{"compound": "MnFe3Co10", "space_group": "Pm", "method": "r²SCAN", "remark": "doubtful", "V/N [Å³/atom]": 11.3}
{"compound": "LiHSe (lithium hydrogen selenide)", "space_group": "Ama2, #40", "method": "PET-OMAD-S (machine-learned potential)", "V/N [Å³/atom]": 17.4}
{"compound": "V-Co compound V₂Co", "space_group": "I4/mcm, #140", "method": "HSEsol", "V/N [Å³/atom]": 11.9}
{"compound": "Zr4C2SbS", "space_group": "P-6m2", "method": "GGA-PBEsol", "V/N [Å³/atom]": 16.3}
{"compound": "Ca-Pt-Al compound CaPt₃Al₂", "space_group": "P6/mmm, #191", "method": "HSEsol", "V/N [Å³/atom]": 17.3}
{"compound": "AlSiCN", "space_group": "P3m1, #156", "method": "GGA-PBEsol", "V/N [Å³/atom]": 10.4}
{"compound": "Fe₃Al (triiron aluminide)", "space_group": "Immm, #71", "method": "GGA-PBEsol", "V/N [Å³/atom]": 11.3}
{"compound": "barium lead copper telluride (BaPb₃Cu₄Te₈)", "space_group": "I4mm, #107", "method": "GGA-PBEsol", "V/N [Å³/atom]": 28.3}
{"compound": "copper niobium oxide (Cu₃Nb₂O₈)", "space_group": "P1̄, #2", "method": "MACE-MPA-0 (machine-learned potential)", "remark": "not the ground state", "V/N [Å³/atom]": 12.2}
{"compound": "Ni-Al compound NiAl₆", "space_group": "R3̄, #148", "method": "GGA-PBEsol", "V/N [Å³/atom]": 14.8}
{"compound": "TaCo2In", "space_group": "Fm-3m", "method": "r²SCAN", "V/N [Å³/atom]": 14.4}
{"compound": "aluminum indium nitride (AlInN₂)", "space_group": "Cmmm, #65", "method": "vdW-DF-cx", "V/N [Å³/atom]": 13.7}